Crystal  System  Method  Remark  Result
an isolated pair of neutral Mo atoms  lowest electronic state found, head-on collision, by centre-of-mass energy  scalar-relativistic MP2  not checked against measurements; less sure, as one determinant describes the pair poorly; far from CCSD(T), as second order isn't enough  classical turning point at 1 eV 1.527 Å; classical turning point at 3 eV 1.503 Å; classical turning point at 10 eV 1.430 Å; classical turning point at 30 eV 1.303 Å
an isolated pair of neutral P and Zn atoms  lowest electronic state found, head-on collision, by centre-of-mass energy  scalar-relativistic ωB97M-V  not checked against measurements  classical turning point at 1 eV 1.837 Å; classical turning point at 3 eV 1.667 Å; classical turning point at 10 eV 1.432 Å; classical turning point at 30 eV 1.178 Å; classical turning point at 100 eV 0.899 Å; classical turning point at 300 eV 0.690 Å
an isolated pair of neutral La and Hg atoms  lowest electronic state found, head-on collision, by centre-of-mass energy  scalar-relativistic CCSD(T)  not checked against measurements  classical turning point at 1000 eV 0.786 Å; classical turning point at 3000 eV 0.578 Å
neutral Ne atom interacting with a neutral Pd atom in vacuum  head-on approach along the lowest potential curve found, at the stated c.m. energy  scalar-relativistic r2SCAN  not checked against measurements  classical turning point at 1000 eV 0.4846 Å; classical turning point at 3000 eV 0.3177 Å
an isolated pair of neutral S and As atoms  lowest electronic state found, head-on collision, by centre-of-mass energy  scalar-relativistic Hartree-Fock  not checked against measurements  classical turning point at 1000 eV 0.510 Å; classical turning point at 3000 eV 0.3357 Å
neutral Sr atom interacting with a neutral Ru atom in vacuum  head-on approach along the lowest potential curve found, at the stated c.m. energy  scalar-relativistic Hartree-Fock  not checked against measurements  classical turning point at 3000 eV 0.470 Å
neutral Fe atom interacting with a neutral Ag atom in vacuum  head-on approach along the lowest potential curve found, at the stated c.m. energy  scalar-relativistic MP2  not checked against measurements; less sure, as one determinant describes the pair poorly  classical turning point at 1 eV 1.900 Å; classical turning point at 30 eV 1.329 Å
an isolated pair of neutral Mg and S atoms  lowest electronic state found, head-on collision, by centre-of-mass energy  scalar-relativistic LDA  not checked against measurements  classical turning point at 1 eV 1.625 Å; classical turning point at 3 eV 1.546 Å; classical turning point at 10 eV 1.375 Å; classical turning point at 30 eV 1.122 Å; classical turning point at 100 eV 0.819 Å; classical turning point at 300 eV 0.599 Å